{"formula": "SiC (4H polytype, (112̄0) face, H-covered)", "case": "reaction SiH4(g) + H* → SiH3* + H2(g) (exchange with a surface group; the molecule's Si atom gives one of its own H atoms to the leaving group, and takes the surface's) at a surface Si atom, 1.07 nm² cell", "xc": "rev-vdW-DF2//r2SCAN+rVV10", "remark": "not checked against measurements", "reactant adsorption energy (negative if bound) [eV]": -0.20, "reaction energy after byproduct desorption, relative to the separated reactants [eV]": 0.09, "energy of the adsorbed products relative to the separated reactants, prior to desorption [eV]": 0.09, "desorption energy of the gaseous byproduct [eV]": 0.00}